At the SevenNet-0 (machine-learned potential) level, Pd2AuIn3 in P-3m1 shows a ΔH$_{f}$ of -0.4 eV/atom.
According to GGA-PBEsol, Y3ScPt4 in P4/mmm (remark: doubtful) has an electronic density of states near the Fermi level (within about 0.2 eV) of 0.508 states/eV per atom.
According to GGA-PBEsol, rhombohedral Ba$_{3}$Mg$_{3}$Sb$_{2}$AsH$_{3}$ in R3 (remark: without LO-TO splitting) has a highest-frequency Γ mode without LO–TO splitting of 942 1/cm.
According to GGA-PBEsol, hexagonal FrCdCl$_{3}$ in P6$_{3}$/mmc (remark: doubtful) has a m$_{h}$* (harmonic average over directions) of 1.335 m_0.
According to r²SCAN, tetragonal VNi$_{2}$Ag in P4/mmm has a wavenumber of the lowest-lying optical phonon at the Brillouin zone centre (negative if imaginary) of 106.1 1/cm.
According to r²SCAN, TiTa2Mo in Fm-3m (on the lattice of TiV2Mo) has an electron-phonon coupling constant λ of 0.880 and a mean free path of electrons at room temperature of 3.413 nm.
At the r²SCAN level, Mg2Bi2S4IBr in Cm shows a maximum zone-centre phonon frequency ω$_{max}$ of the modelled cell of 311.9 1/cm and a ΔE$_{mix}$ vs. C2/m MgBiS$_{2}$Br and C2/m MgBiS$_{2}$I of -2.603 meV atom⁻¹.
At the GGA-PBEsol level, tetragonal InB$_{4}$P$_{4}$Sb in I-4 shows a B$_{0}$ of 127 GPa.
At the HSE06+D3(BJ) level, AlClIBr in P1 (remark: doubtful) shows an average electron effective mass of 0.86 m_0.
According to N12, hexagonal ordered NaAgSe$_{0.5}$Te$_{0.5}$ in P-6m2 has an elastic stiffness coefficient c$_{11}$ of 66.49 GPa, an elastic stiffness coefficient c$_{12}$ of 72.70 GPa, an elastic stiffness coefficient c$_{13}$ of 15.44 GPa, an elastic stiffness coefficient c$_{33}$ of 22.04 GPa and an elastic stiffness coefficient c$_{44}$ of 9.25 GPa.
According to SevenNet-0 (machine-learned potential), trigonal MgLaAg$_{2}$Zn$_{2}$ in P-3m1 has an elastic stiffness coefficient c$_{44}$ of 12.27 GPa and a polycrystalline Poisson's ratio ν (Hill average) of 0.379.
At the r²SCAN level, cubic tungsten trisulfide in Im-3 shows a ΔH$_{f}$ of -0.4 eV/atom.
At the MS1 level, tetragonal Sc$_{2}$HfAlC in P4/mmm shows a ΔH$_{f}$ of -0.6 eV/atom.
At the GLLB-SC level, trigonal SrZnCdF$_{6}$ in P312 (remark: doubtful) shows a m$_{h}$* (harmonic average over directions) of 6.625 m_0.
According to PET-OMat-S+D3(BJ) (machine-learned potential), chalcopyrite zinc tin arsenide in I-42d (-2.4% [001] uniaxial strain) has a wavenumber of the lowest-lying optical phonon at the Brillouin zone centre (negative if imaginary) of 49.99 1/cm.
According to AM05, tetragonal ordered ZrGe$_{0.5}$Si$_{0.5}$O$_{4}$ in I-4 has a volume of 10 A^3/atom.